Computed values

Compound & Space group & Theory & Result \\
\hline
CsCuF3 & I4/mcm, tetragonal & r2SCAN & mean atomic volume 16 A^3/atom \\
BaAg2S2 & I41/amd, tetragonal & r2SCAN+rVV10 & nearest-neighbour bond length d(Ag–S) 2.37 angstrom; nearest-neighbour bond length d(Ba–S) 3.11 angstrom \\
NpSi & Pnma, orthorhombic & r2SCAN & ρλ along the worst axis 28.1 ×10⁻¹⁶ Ω m²; spin polarization of the current -15 % \\
Na2SbO(OH)5 & P-1 & r2SCAN & mean atomic volume 9 A^3/atom \\
Ru2AlSi & Fm-3m, cubic & r2SCAN & absorptive part of the interband relative permittivity at 3 eV 12; absorptive part of the interband relative permittivity at 5 eV 6.9 \\
Ho2SiO5 & P21/c, monoclinic & r2SCAN & incompressibility 154 GPa \\
Na4AgVCl8 & Cmmm, orthorhombic & HSE06 & computed band gap 2.3 eV \\
C12H12B2N4 & P21/c & r2SCAN+rVV10 & mean Bader atomic volume of carbon 10.4 Å³; mean Bader atomic volume of hydrogen 5.6 Å³; mean Bader atomic volume of boron 7.7 Å³; mean Bader atomic volume of nitrogen 16.4 Å³ \\
BiMnO2Cl & P21/m, monoclinic & r2SCAN+U+rVV10 & conduction-band effective mass along b 0.56 m_e; electron effective mass along [001] 0.85 m_e; effective electron mass along a* 1.4 m_e \\
Mg3PtAu & Fmmm, orthorhombic & r2SCAN & real permittivity ε′ at 633 nm -13; imaginary part of the dielectric function at 633 nm 13 \\
Eu3TaAs3O & Pnma, orthorhombic & r2SCAN+rVV10 & optical absorption per unit volume of a small spherical particle in water between 400 and 700 nm 10 μm²/μm³; optical absorption per unit volume of a small spherical particle in water between 700 and 1350 nm 5.5 μm²/μm³ \\
MgIrPt2 & Cmmm, orthorhombic & r2SCAN & Fermi-level DOS including spin-orbit effects 0.67 per eV per atom; E_coh (SOC) 5.06 eV per atom \\
Sr2Pt3 & Immm, orthorhombic & r2SCAN & mean Bader atomic volume of strontium 18.4 Å³; mean Bader atomic volume of platinum 26.2 Å³ \\
CrFeB & Pnma, orthorhombic & r2SCAN & magnetization 1.19 T; spin polarization at the Fermi level 16 % \\
MnRuGe & P-62m, hexagonal & r2SCAN & real permittivity ε′ at 633 nm 12; imaginary part of the dielectric function at 633 nm 21 \\
Mg3Bi & Pm-3m, cubic & r2SCAN & bismuth 6s occupation number per atom 1.9; EF-referenced center of mass of the occupied Bi 6s partial DOS -11.68 eV; bismuth 6p occupation number per atom 4.6; EF-referenced center of mass of the occupied Bi 6p partial DOS -3.50 eV \\